Within DFT (r2SCAN), Sc₄IrPt₅ [C2/m] is found to have a plasma energy of 4.00 eV, an rms Fermi velocity ⟨v_F²⟩^(1/2) of 5.39 ×10⁵ m/s, a ρ_0 × λ of 17.6 ×10⁻¹⁶ Ω m², a minimum unscreened plasma frequency of 3.32 eV, a largest intraband plasma frequency of 4.49 eV and a product of resistivity and electron mean free path along the most favourable axis of 14.4 ×10⁻¹⁶ Ω m².
PtGeTe₄ [C2/m] was studied in r²SCAN+rVV10, where its plasma energy equals 4.07 eV, its rms Fermi velocity ⟨v_F²⟩^(1/2) equals 6.85 ×10⁵ m/s, its ρ_0 × λ equals 21.3 ×10⁻¹⁶ Ω m², its minimum unscreened plasma frequency equals 3.24 eV, its largest intraband plasma frequency equals 4.81 eV and its product of resistivity and electron mean free path along the most favourable axis equals 16.0 ×10⁻¹⁶ Ω m².
Within DFT (r2SCAN), antiperovskite Cr₃AsN is found to have a plasma energy of 3.76 eV, an rms Fermi velocity ⟨v_F²⟩^(1/2) of 3.53 ×10⁵ m/s, a ρ_0 × λ of 13.1 ×10⁻¹⁶ Ω m², a minimum unscreened plasma frequency of 3.60 eV, a largest intraband plasma frequency of 4.07 eV and a product of resistivity and electron mean free path along the most favourable axis of 12.8 ×10⁻¹⁶ Ω m².
YNiPdGe₂ [I4̄m2] was studied in DFT (r2SCAN), where its plasma energy equals 5.07 eV, its rms Fermi velocity ⟨v_F²⟩^(1/2) equals 5.29 ×10⁵ m/s, its ρ_0 × λ equals 11.1 ×10⁻¹⁶ Ω m², its minimum unscreened plasma frequency equals 4.39 eV, its largest intraband plasma frequency equals 6.21 eV and its product of resistivity and electron mean free path along the most favourable axis equals 8.06 ×10⁻¹⁶ Ω m².
zinc germanium arsenide (ZnGeAs₂) [R3m] was studied in DFT (r2SCAN), where its plasma energy equals 1.62 eV, its rms Fermi velocity ⟨v_F²⟩^(1/2) equals 4.39 ×10⁵ m/s, its ρ_0 × λ equals 86.5 ×10⁻¹⁶ Ω m², its minimum unscreened plasma frequency equals 1.32 eV, its largest intraband plasma frequency equals 1.76 eV and its product of resistivity and electron mean free path along the most favourable axis equals 75.4 ×10⁻¹⁶ Ω m².
HfTa₃Ga₂ [Fmm2] was studied in DFT (r2SCAN), where its plasma energy equals 3.62 eV, its rms Fermi velocity ⟨v_F²⟩^(1/2) equals 4.10 ×10⁵ m/s, its ρ_0 × λ equals 16.5 ×10⁻¹⁶ Ω m², its minimum unscreened plasma frequency equals 2.72 eV, its largest intraband plasma frequency equals 4.90 eV and its product of resistivity and electron mean free path along the most favourable axis equals 9.43 ×10⁻¹⁶ Ω m².
Ca₂Pd₅Cu₅ [Pmmm] was studied in DFT (r2SCAN), where its plasma energy equals 4.78 eV, its rms Fermi velocity ⟨v_F²⟩^(1/2) equals 6.86 ×10⁵ m/s, its ρ_0 × λ equals 15.4 ×10⁻¹⁶ Ω m², its minimum unscreened plasma frequency equals 4.54 eV, its largest intraband plasma frequency equals 5.03 eV and its product of resistivity and electron mean free path along the most favourable axis equals 14.2 ×10⁻¹⁶ Ω m².
Ba₄Mg₃Zn₂ [C2/m] was studied in DFT (r2SCAN), where its plasma energy equals 2.16 eV, its rms Fermi velocity ⟨v_F²⟩^(1/2) equals 3.31 ×10⁵ m/s, its ρ_0 × λ equals 39.2 ×10⁻¹⁶ Ω m², its minimum unscreened plasma frequency equals 1.27 eV, its largest intraband plasma frequency equals 3.09 eV and its product of resistivity and electron mean free path along the most favourable axis equals 21.6 ×10⁻¹⁶ Ω m².